Computed values

| formula | symmetry | case | functional | remark | bismuth Bader net charge in the minimum-energy state [e] | magnetic moment of Bi in the lowest-energy state [μB] | relaxation volume in the lowest-energy state [Å³] | shortest Bi–Ru interatomic distance in the most stable configuration [Å] | shortest Bi–Al interatomic distance in the most stable configuration [Å] |
|---|---|---|---|---|---|---|---|---|---|
| ruthenium aluminide | #221 | vacancy-mediated migration of Bi, substitutional on the Al site, paired with V_Al | r2SCAN | a structure wasn't relaxed in its final electronic state; in the lowest pair an atom of Ru has filled the Al vacancy and left its own site empty | 0.24 | 0 | 8.3 | 2.62 | 2.99 |